SnSc₄Se₇ in P3̄m1 by DFT-HSE06 => calculated energy band gap 1.24 eV
ordered Sn₀.₁₂₅Si₀.₈₇₅ in Cm, +1.6% biaxial strain in the (001) plane, other dimensions held by GW (G₀W₀@HSE06) => calculated energy band gap 0.97 eV
CoO in P4₂/mmc by SevenNet-0 (machine-learned potential) => lowest Γ-point phonon frequency excluding acoustic modes (imaginary reported as negative) 98.34 cm⁻¹
Ti₃SO₅ in P31m by DD-PBE0 => calculated smallest direct gap 3.681 eV
AgSnSb in F4̄3m, +2.25% uniaxial strain along [001], other dimensions held by DFT-PBEsol => calculated energy band gap 0.00 eV
Rb3ClI2 in P-3m1 by r2SCAN+D4 => formation energy from the elements -1.99 eV atom⁻¹
Hf₂NbAg in P4/mmm by PET-MAD-S 1.6 (machine-learned potential) (remark: without LO-TO splitting) => highest optical phonon frequency at Γ 205 cm⁻¹
Cs₂TiIBr₄Cl in I4mm by DFT-PBEsol => formation energy from the elements -1.67 eV atom⁻¹
LiMgTlO3 in Imm2 by PET-OMat-S (machine-learned potential) => V/N 11.6 Å3/atom
Cu₂SiTe₃ in Imm2 by DFT-PBEsol => V/N 25.4 Å3/atom
Ga3PSb2 in P3m1, +3% shear strain between [0001] and [11-20] by DFT-PBEsol => N(E) within ~0.2 eV of E_F 0.051 states/eV per atom, strain energy per atom 2.250 meV per atom, shear stress 0.936 GPa
BaNi₂Si in Pmmn by SevenNet-l3i5 (machine-learned potential) (remark: without LO-TO splitting) => highest optical phonon frequency at Γ 381 cm⁻¹
Li2InGaTe4 in I-42m by DFT-PBEsol (remark: without LO-TO splitting) => highest optical phonon frequency at Γ 337 cm⁻¹
Al₂O₃ in P6₃/mmc, on the lattice of Ga2O3 by r2SCAN0 => calculated energy band gap 6.25 eV [lab value: unstrained Al2O3 (phase not stated): band gap 8.8 eV (approximate)]
PbCd2SeS2 in Cm by MS1 => directional harmonic mean hole mass ⟨1/m_h*⟩⁻¹ 1.342 mₑ
HSF in P2₁2₁2₁ by rVV10 (remark: doubtful: it relaxed to a cell whose proportions differ from the given one's by over 8%; without LO-TO splitting) => highest optical phonon frequency at Γ 2539 cm⁻¹
ordered Hg₀.₂Cd₀.₈S₀.₄Te₀.₆ in R3m by Stillinger-Weber (force field) => Voigt–Reuss–Hill shear modulus 23.01 GPa, VRH Young's modulus 59.44 GPa, stiffness matrix element C11 77.99 GPa, stiffness matrix element C12 31.38 GPa, stiffness matrix element C13 30.55 GPa, stiffness matrix element C33 88.06 GPa
WNi₂ in P6/mmm by DFT-PBEsol (remark: without LO-TO splitting) => highest optical phonon frequency at Γ 329 cm⁻¹
ordered InAs₀.₅P₀.₅ in Cm by AM05 (remark: doubtful: it includes the strain energy of another functional's geometry) => alloy formation enthalpy from the P63mc parent compounds InP and InAs 6.254 meV per atom
PtCu in Pmma by AM05 (remark: doubtful: it includes the strain energy of another functional's geometry) => formation energy from the elements -0.09 eV atom⁻¹
NbPtGa in F4̄3m by DFT (LDA) => formation energy from the elements -0.62 eV atom⁻¹
Al₂PBi in I4̄2d, -1.5% uniaxial strain along [001] by DFT (LDA) => calculated smallest direct gap 0.774 eV
Mo₄Pt in R3̄m by v2-sregTM => N(E) within ~0.2 eV of E_F 0.811 states/eV per atom
BaSnF₆ in Fm3̄m by revTPSS => formation energy from the elements -3.06 eV atom⁻¹
HgInNO in Pmc2₁ by DFT-PBEsol (remark: without LO-TO splitting) => highest optical phonon frequency at Γ 545 cm⁻¹
Cs₂AgBiCl₆ double perovskite by DFT-PBEsol => bulk modulus B 30 GPa
NaLiZnSe₂ in P3m1 by DFT-r2SCAN => calculated smallest direct gap 1.742 eV
Mg6IrRh2Cu3 in C2/m, at 12 GPa by DFT-r2SCAN => maximum first-shell bond length around magnesium 3.073 angstrom, relative change in volume ΔV/V_0 -8.761 %
MgCd₂Nd in Fm3̄m by DFT-HSE06 => V/N 25.9 Å3/atom
IBr₃ in P1̄, at 1 GPa by HSE06+D3 => maximum first-shell bond length around bromine 3.490 angstrom, relative change in volume ΔV/V_0 -12.28 %
Lu2AsBi in R-3m by DFT-PBEsol => stiffness matrix element C13 55.88 GPa, stiffness matrix element C33 114.7 GPa, stiffness matrix element C44 63.29 GPa, Hill-averaged Poisson ratio 0.253, aggregate compressional wave velocity V_P 3.539 km/s, aggregate shear-wave velocity V_S 2.036 km/s
Na₂CuAs in Cmcm, +1% uniaxial strain along [001] by r2SCANh => calculated energy band gap 1.35 eV